Calculated properties

| formula | symmetry | method | result |
|---|---|---|---|
| ZrNbAlC | P63mc, No. 186 | HSEsol+SOC | calculated energy gap 0.00 eV |
| Rb2PdH6 | Fm-3m, No. 225 | LDA | isotropic Poisson ratio (VRH) 0.313; longitudinal wave velocity of the polycrystalline aggregate 2.934 km s⁻¹; polycrystalline transverse sound velocity 1.531 km s⁻¹; Debye characteristic temperature from elastic data 203.6 K |